Simulation summary

Crystal & Symmetry & Method & Result \\
\hline
vanadium oxydifluoride & P1, #1 & HSE & calculated minimum direct band gap 2.50 eV \\
Ti4RhIr3 & I4/mmm & r²SCAN & Ti 3d orbital occupancy per atom 2.8; band center ε_3d − E$_F$ of occupied Ti states -2.81 eV; Rh 4d orbital occupancy per atom 8.3; band center ε_4d − E$_F$ of occupied Rh states -3.37 eV; Ir 5d orbital occupancy per atom 8.0; band center ε_5d − E$_F$ of occupied Ir states -3.70 eV \\
RaZnAm$_2$S$_5$ (radium zinc americium sulfide) & I4/mcm, #140 & r²SCAN & magnetic moment per atom 1.33 μ_B/atom \\
Gd$_2$NF$_3$ & Ibam, #72 & r²SCAN & conduction-band density-of-states effective mass 0.81 m0; N$_c$ at 300 K 1.8e+19 per cm³; energy offset of the next same-spin conduction band 0.48 eV; hole effective mass 2.2 m0; hole DOS mass m$_{dh}$ 6.3 m0; effective valence band density of states (300 K) 3.9e+20 per cm³ \\
Ag6OF4 & Cc & r²SCAN & E(VB) − E(VB−1) 0.06 eV \\
CsGaHfCl$_6$ (cesium gallium hafnium chloride) & P$\bar{3}$1c, #163 & r²SCAN+rVV10 & effective mass of conduction electrons within the a–b plane 12 m0; effective electron mass in the c direction 26 m0 \\
SrZn3Al & I4mm & r²SCAN & width of the hyperbolic region 0.00 eV; average imaginary part of the interband relative permittivity (800–2500 nm) 30 \\
Th(BH4)3 & Fm-3c & r²SCAN & formation energy from the elements -0.22 eV atom⁻¹ \\
silicon monoselenide & Cmc2$_1$, #36 & r²SCAN+rVV10 & V/N 24.4 Å³ per atom \\
GdBiO$_3$ (gadolinium bismuth oxide) & Cm, #8 & r²SCAN & average Bader volume per Gd atom 15.4 Å3; average Bader volume per Bi atom 23.5 Å3; average Bader volume per O atom 15.8 Å3 \\
intermetallic La$_3$Ni$_2$In$_3$ & C2/m, #12 & r²SCAN & elastic tensor component C$_{44}$ 41.9 GPa; elastic tensor component C$_{55}$ 13.6 GPa; elastic tensor component C$_{66}$ 36.8 GPa; elastic tensor component C$_{15}$ 9.0 GPa; elastic tensor component C$_{25}$ -1.6 GPa; elastic tensor component C$_{35}$ -8.1 GPa \\
NaMnUSe$_4$ (sodium manganese uranium selenide) & Imma, #74 & r²SCAN+rVV10 & absolute local spin moment on Mn including SOC 4.19 μ_B; absolute local spin moment on U including SOC 1.57 μ_B; total m$_s$ (with SOC) 5.93 μB per formula unit \\
ScTa4S8 & P63/mmc & r²SCAN & N(E$_F$) with SOC 0.33 per eV per atom; cohesive energy per atom with spin-orbit coupling (SOC) 5.90 eV atom⁻¹ \\
MgSeF$_6$ & P2$_1$/c, #14 & r²SCAN & formation energy from the elements -2.44 eV atom⁻¹ \\
Mn$_2$PtS$_6$ (manganese platinum sulfide) & C2/m, #12 & r²SCAN+rVV10 & Mn 3d orbital occupancy per atom 5.2; centre of gravity of the occupied Mn 3d states with respect to the top of the valence band -3.47 eV; Pt 5d orbital occupancy per atom 8.2; centre of gravity of the occupied Pt 5d states with respect to the top of the valence band -4.19 eV; S 3p orbital occupancy per atom 4.5; centre of gravity of the occupied S 3p states with respect to the top of the valence band -3.15 eV \\
V$_2$Rh$_3$Ge (vanadium rhodium germanide) & Cmmm, #65 & r²SCAN & N(E$_F$) 0.45 per eV per atom \\